Simulation summary

1. Y-Pt-Al compound Y3Pt3Al (No. 63): r2SCAN DOS at the Fermi level (SOC included) 0.49 per eV per atom, SOC-corrected cohesive energy 5.70 eV atom⁻¹